First-principles data

Compound, Space group, System, Functional, Remark, Result, experiment
Li2Mn3NbO8, C2/m, -, PBEsol+U, -, calculated gap between filled and empty levels 0.496 eV, -
NbMoN2, Pmm2, -, PW91, -, density of states within about 0.4 eV of the Fermi level 0.400 states/eV per atom, -
NiAs-type titanium(II) sulfide(10-10) slab, -, 5.6 Å slab, PBE, -, density of states within about 0.2 eV of the Fermi level 0.614 states/eV per atom, -
aluminium monoxycarbide (Al2CO), "P-6m2, hexagonal", "(11-20) facet, 5.2 Å slab", PBE, -, mean distance to the nearest neighbour 1.943 Å; distance between the film's outermost nuclei 3.686 Å; shortest distance between two atoms 1.924 Å, -
Al3GaIn2N6, "P3m1, trigonal", "P_{N} (site 4 of 6), 1-in-18 replacement", MACE-MPA-0 (machine-learned potential), -, substitution energy 2.30 eV, -
rock-salt TiC, Fm-3m, "(110) surface, 6.1 Å film", MEAM (force field), -, surface energy 3.28 J/m², TiC (Fm-3m): mean surface energy 1.19 J/m² (polycrystal)
PdPt3, Pm-3m, "(111) surface, 6.9 Å film", LDA, -, calculated band gap 0.00 eV, -
cotunnite-type calcium difluoride(010) slab, -, 7.3 Å slab, PBEsol, -, electron affinity 0.85 eV, -
InTi3O6, "R3, rhombohedral", -, r2SCAN, -, density of states within about 0.4 eV of the Fermi level 0.491 states/eV per atom; spin polarisation near the Fermi level 94.21 %; largest spin moment on one atom 0.758 μB, -
Hf4CN2, I-4m2, "neutral N vacancy (site 1 of 2), 35-atom cell", r2SCAN, -, density of states within about 0.4 eV of the Fermi level 0.456 states/eV per atom, -
PbBi, Fm-3m, -, WC, doubtful, density of states within about 0.2 eV of the Fermi level 0.706 states/eV per atom, -
Al3Ga2InAs4P2, "P1, triclinic", -, MACE-MPA-0+D3(BJ) (machine-learned potential), -, energy of formation -0.38 eV per atom, -
2H-molybdenum(IV) telluride, "P63/mmc, hexagonal", "2D form, 3-layer", rev-vdW-DF2, -, ionization potential 4.99 eV, "MoTe2 (P63/mmc): ionisation energy 4.9 eV ((0001) face, photoemission)"
Cd4SSe2Te, "Pm, monoclinic", "neutral V_{Cd} (site 3 of 4), 32-atom simulation cell, with respect to the elemental phases", LDA, doubtful: it includes the strain energy of another functional's geometry, defect formation energy 3.29 eV, -
RuCuAl4, R-3m, "neutral Ru-on-Cu antisite, 24-atom cell, from the pure elements", LAK, doubtful: it includes the strain energy of another functional's geometry, defect formation energy -0.36 eV, -
ordered Hf0.5Zr0.5Fe2, "P-6m2, hexagonal", -, PBE, -, net moment 0.93 μB per atom, -
SnGe2SiO8, "P-1, triclinic", -, SevenNet-l3i5+D3(BJ) (machine-learned potential), -, volume 9.8 Å³ per atom, -
Cd8SSeTe6, "Pmm2, orthorhombic", -, MACE-MPA-0+D3(BJ) (machine-learned potential), -, shear modulus (Hill average) 11.80 GPa; Young's modulus (Hill average) 32.35 GPa; Poisson's ratio (Hill average) 0.371; longitudinal speed of sound in a polycrystal 3.204 km/s; transverse speed of sound in a polycrystal 1.449 km/s; elastic Debye temperature 152.0 K, -
MoTaSe4, "Cm, monoclinic", -, optB88-vdW, doubtful: it includes the strain energy of another functional's geometry, energy of formation -0.71 eV per atom, -
wurtzite ZnO, P63mc, "(10-10) surface, 11.2 Å film", PET-OMat-S+D3(BJ) (machine-learned potential), -, surface energy 1.17 J/m², -
Al2In2S5O, "C2, monoclinic", -, PBEsol, -, calculated band gap 0.73 eV, -
YLuB8, "Pmc21, orthorhombic", -, LDA, -, calculated band gap 0.00 eV, -
ordered Ge0.5Si0.5S2, "I-4, tetragonal", "Ga_{Si}, 1-in-5 replacement", PBE, -, substitution energy 1.45 eV, -
Al4GeO8, "C2/m, monoclinic", -, PBEsol, -, energy of formation -2.78 eV per atom, -
Ta2O5, Cmmm, "(010) surface, 13.0 Å film", PBEsol, -, electron affinity 4.78 eV, Ta2O5 (phase not stated): electron affinity 3.3 eV
Pd2Co3(001) slab, "C2/m, monoclinic", 4.1 Å slab, SevenNet-0 (machine-learned potential), -, surface energy 1.76 J/m², -
HgZn2Mg3O6(100) slab, "C2, monoclinic", 14.7 Å slab, PBE0+D4, -, calculated smallest direct gap 3.424 eV, -
Al3InAs3Sb, "Cm, monoclinic", -, PBEsol, -, energy of formation -0.29 eV per atom, -
Nb3Ta2ZrN6, "Cm, monoclinic", "neutral V_{N} (next to 5 Nb and 1 Zr), 36-atom simulation cell, with respect to the elemental phases", r2SCAN, -, defect formation energy 2.97 eV, -
wurtzite gallium(III) phosphide(11-20) slab, -, 11.5 Å slab, optB88-vdW, -, ionization potential 5.46 eV, GaP (F-43m): ionisation energy 6.01 eV
V2ClF2Br3, -, 2D form, PBE, -, net moment 0.50 μB per atom, -
LiSi2N3, "Cmc21, orthorhombic", -, WC, doubtful: it includes the strain energy of another functional's geometry, energy of formation -1.20 eV per atom, -